Simulation summary

Task: estimate the DFT-r2SCAN result for CaMnRuAs2 (space group #119).
Answer: states at the Fermi level 0.47 per eV per atom

Task: estimate the DFT-r2SCAN result for MnFe6P4 (space group P-6m2).
Answer: states at the Fermi level 0.53 per eV per atom

Q: What does r2SCAN+rVV10 give for CaLaCo (space group #12)?
A: The states at the Fermi level is 0.77 per eV per atom.

Q: What does DFT-r2SCAN give for TiRhPd2 (space group P4/mmm)?
A: The states at the Fermi level is 0.84 per eV per atom.

Q: What does r2SCAN+rVV10 give for Mg3InBi (space group P-1)?
A: The states at the Fermi level is 0.37 per eV per atom.

Task: estimate the DFT-r2SCAN result for La3ScMg2 (space group P4/mmm).
Answer: states at the Fermi level 1.21 per eV per atom

Task: estimate the DFT-r2SCAN result for TiCuAl2 (space group #123).
Answer: states at the Fermi level 0.43 per eV per atom

Task: estimate the DFT-r2SCAN result for TiGa3 (space group #221).
Answer: states at the Fermi level 0.56 per eV per atom

Q: What does DFT-r2SCAN give for Y2Fe2Si2C (space group C2/m)?
A: The states at the Fermi level is 0.33 per eV per atom.

Task: estimate the DFT-r2SCAN result for Pt9CuIn2 (space group #123).
Answer: states at the Fermi level 0.96 per eV per atom

Task: estimate the DFT-r2SCAN result for Sr3In6Sn5 (space group #59).
Answer: states at the Fermi level 0.35 per eV per atom

Task: estimate the DFT-r2SCAN result for GdSi (space group #62).
Answer: states at the Fermi level 0.32 per eV per atom

Q: What does r2SCAN+U give for FePtO4 (space group #65)?
A: The states at the Fermi level is 0.41 per eV per atom.

Q: What does DFT-r2SCAN give for Mg3Au2Ga (space group #71)?
A: The states at the Fermi level is 0.30 per eV per atom.

Task: estimate the DFT-r2SCAN result for Rb3K2IrO6 (space group #12).
Answer: states at the Fermi level 0.59 per eV per atom

Q: What does DFT-r2SCAN give for Ca3Zr2TaN6 (space group #12)?
A: The states at the Fermi level is 0.15 per eV per atom.

Q: What does r2SCAN+rVV10 give for Tl5PaS4 (space group #12)?
A: The states at the Fermi level is 0.23 per eV per atom.

Task: estimate the DFT-r2SCAN result for Sm2Mn2Fe15 (space group #166).
Answer: states at the Fermi level 0.80 per eV per atom

Q: What does DFT-r2SCAN give for Eu3Ni4Ga4 (space group #217)?
A: The states at the Fermi level is 0.75 per eV per atom.

Q: What does DFT-r2SCAN give for HfZrZn2 (space group P4/mmm)?
A: The states at the Fermi level is 0.20 per eV per atom.

Q: What does DFT-r2SCAN give for Ta4GaC2As (space group #187)?
A: The states at the Fermi level is 0.28 per eV per atom.

Q: What does DFT-r2SCAN give for Pd4PtAu4 (space group #139)?
A: The states at the Fermi level is 0.54 per eV per atom.

Task: estimate the DFT-r2SCAN result for Sr5Pt2Au2 (space group Cmce).
Answer: states at the Fermi level 0.43 per eV per atom

Q: What does DFT-r2SCAN give for Zr3FeSi3 (space group #12)?
A: The states at the Fermi level is 0.42 per eV per atom.

Task: estimate the DFT-r2SCAN result for CoNi2CuN (space group #123).
Answer: states at the Fermi level 0.57 per eV per atom

Q: What does DFT-r2SCAN give for HoIrSn (space group #189)?
A: The states at the Fermi level is 0.62 per eV per atom.

Q: What does DFT-r2SCAN give for C15b HfNi5?
A: The states at the Fermi level is 0.71 per eV per atom.

Task: estimate the r2SCAN+rVV10 result for La2AgTe4 (space group #11).
Answer: states at the Fermi level 0.11 per eV per atom

Task: estimate the DFT-r2SCAN result for V12AlSb3 (space group #47).
Answer: states at the Fermi level 0.88 per eV per atom

Task: estimate the DFT-r2SCAN result for Sr2Rh3CuZn4 (space group P-4m2).
Answer: states at the Fermi level 0.35 per eV per atom

Q: What does DFT-r2SCAN give for FeRhPd2 (space group P4mm)?
A: The states at the Fermi level is 0.60 per eV per atom.

Q: What does DFT-r2SCAN give for YPd12In3 (space group #123)?
A: The states at the Fermi level is 0.66 per eV per atom.